{"formula": "LaAu3Zn", "sg": "Pnma", "xc": "r²SCAN", "atomic volume [Å^3/atom]": 21}
{"formula": "NaLiH2", "sg": "R-3m", "xc": "r²SCAN", "atomic volume [Å^3/atom]": 11}
{"formula": "Hf4AuGeN2", "sg": "P-6m2", "xc": "r²SCAN", "atomic volume [Å^3/atom]": 16}
{"formula": "Ca4CeNp3N8", "sg": "R-3m", "xc": "r²SCAN", "atomic volume [Å^3/atom]": 15}
{"formula": "KNa2Sn2Br7", "sg": "Imm2", "xc": "r²SCAN+rVV10", "atomic volume [Å^3/atom]": 33}
{"formula": "Na2LaPuSe4", "sg": "P2/m", "xc": "r²SCAN+rVV10", "atomic volume [Å^3/atom]": 27}
{"formula": "Ba3NBr3", "sg": "C2/m", "xc": "r²SCAN+rVV10", "atomic volume [Å^3/atom]": 35}
{"formula": "Ti2Zn2Al", "sg": "Cmmm", "xc": "r²SCAN", "atomic volume [Å^3/atom]": 15}
{"formula": "Rb2PdF4", "sg": "P4/mmm", "xc": "r²SCAN", "atomic volume [Å^3/atom]": 21}
{"formula": "K2Au2P2Se6", "sg": "C2/m", "xc": "r²SCAN+rVV10", "atomic volume [Å^3/atom]": 27}
{"formula": "CsCeHgBr6", "sg": "P312", "xc": "r²SCAN+rVV10", "atomic volume [Å^3/atom]": 41}
{"formula": "Ag2Al2SnS6", "sg": "C2/m", "xc": "r²SCAN", "atomic volume [Å^3/atom]": 22}
{"formula": "SrLaAuTeSe2", "sg": "Cmcm", "xc": "r²SCAN+rVV10", "atomic volume [Å^3/atom]": 29}
{"formula": "FeCo6", "sg": "I4/mmm", "xc": "r²SCAN", "atomic volume [Å^3/atom]": 11}
{"formula": "Lu5Sn3", "sg": "P63/mcm", "xc": "r²SCAN", "atomic volume [Å^3/atom]": 26}
{"formula": "C11H8Cl3HgN3O", "sg": "P-1", "xc": "r²SCAN+rVV10", "atomic volume [Å^3/atom]": 12}